Within ωB97X-D3(BJ), gaseous HfF3(OH)⁻ (doublet, anion of: trifluoro(hydroxo)hafnium) is found to have a largest fluorine–hafnium–oxygen bond angle of 134 deg.